DFT results

Pd5Cu4In (space group P4/mmm) by r²SCAN => stiffness coefficient c$_{11}$ 186 GPa, stiffness coefficient c$_{12}$ 157 GPa, stiffness coefficient c$_{13}$ 148 GPa, stiffness coefficient c$_{33}$ 210 GPa, stiffness coefficient c$_{44}$ 90.8 GPa, stiffness coefficient c$_{66}$ 96.9 GPa
BaSrRhO4 (space group I4mm) by r²SCAN => stiffness coefficient c$_{11}$ 209 GPa, stiffness coefficient c$_{12}$ 126 GPa, stiffness coefficient c$_{13}$ 68.1 GPa, stiffness coefficient c$_{33}$ 216 GPa, stiffness coefficient c$_{44}$ 53.5 GPa, stiffness coefficient c$_{66}$ 65.6 GPa
strontium calcium nickel carbide (Sr$_2$Ca$_2$Ni$_3$C$_5$) (space group C2/m, #12) by r²SCAN => stiffness coefficient c$_{46}$ 0.2 GPa
Ti-Rh-Ir compound Ti$_4$RhIr (space group C2/m, #12) by r²SCAN => stiffness coefficient c$_{46}$ 6.2 GPa